optB86b-vdW gives 1T-NbTe2 in P-3m1 (+2.25% uniaxial strain along [11-20], other dimensions held) a density of states within about 0.2 eV of the Fermi level of 0.697 states/eV per atom, a mean Fermi velocity of 4.180 10⁵ m/s, an energy relative to the unstrained cell of 4.133 meV/atom and a uniaxial stress, positive in tension of 2.313 GPa.
HISS gives Ca₄Fe in Pm-3m, cubic (remark: doubtful: the run may have ended in a false, metastable or unconverged electronic or spin state) a net moment of 0.39 μB/atom.
hybrid DFT (HSE06) gives Cd3Se2Te in P3m1 a lattice constant a of 4.444 Å, a lattice constant c of 21.78 Å, a density of 5.551 g/cm³, a mean distance to the nearest neighbour of 2.689 Å, a shortest distance from Cd to its first shell of neighbours of 2.659 Å and a longest distance from Cd to its first shell of neighbours of 2.844 Å.
r2SCAN+D3(BJ) gives AgH₂N in P-42₁m, tetragonal (remark: without LO-TO splitting) a top optical phonon of 3372 cm-1.
DFT-LDA gives GaSc3AlN5 in P1 (remark: doubtful: it includes the strain energy of another functional's geometry) an energy of formation of -1.58 eV/atom.
DFT (r2SCAN) gives titanium monofluoride in R-3m, rhombohedral (under biaxial strain of +2% in the (0001) plane) (remark: doubtful: the average over energy may be far from the value at the Fermi level itself, and can even change the other way) a density of states within about 0.2 eV of the Fermi level of 0.392 states/eV per atom and a mean Fermi velocity of 1.146 10⁵ m/s.
AM05 predicts that InScSe₃Zn in Cmcm, orthorhombic has an energy of formation of -0.96 eV/atom.
DFT (PBEsol) gives MoRu₂Ti₃ in P4/mmm, tetragonal a density of states within about 0.2 eV of the Fermi level of 0.686 states/eV per atom, a shear modulus (Hill average) of 88.70 GPa, a Young's modulus (Hill average) of 234.2 GPa, an elastic constant C11 of 363.6 GPa, an elastic constant C12 of 157.6 GPa and an elastic constant C13 of 135.9 GPa.
DFT (r2SCAN) predicts that As₄Sn₃ in I-43d, cubic has an energy of formation of 0.08 eV/atom.
r2SCAN+SOC gives Mo₄Ta in I4/m, tetragonal (under biaxial strain of +3.6% in the (001) plane) a volume of 16.8 Å³/atom.
optB86b-vdW gives H₆LiNaO₆Pt in P3, trigonal a mean electron mass of 1.32 m_e.
PET-MAD-S 1.6 (machine-learned potential) gives Cu₄Sn in I4/m, tetragonal (+1.6% biaxial (001) strain at constant perpendicular cell length) (remark: without LO-TO splitting) a top optical phonon of 177 cm-1.
GFN1-xTB (tight binding) gives Ga₂InN₃ in I-4m2, tetragonal a volume of 14.2 Å³/atom.
DFT (r2SCAN) predicts that Mg₅Pd in P-62m, hexagonal has a volume of 19.4 Å³/atom.
DFT (PBEsol) gives BaFNaS in P4/nmm, tetragonal (+3.6% strain applied along the [001] axis) (remark: without LO-TO splitting) a top optical phonon of 316 cm-1.
DFT (PBEsol) predicts that vanadium monoselenide in P6₃/mmc, hexagonal (-2% strain applied along the [0001] axis) (remark: not the ground state) has a lowest optical phonon at the zone centre (negative if imaginary) of 146.6 cm⁻¹.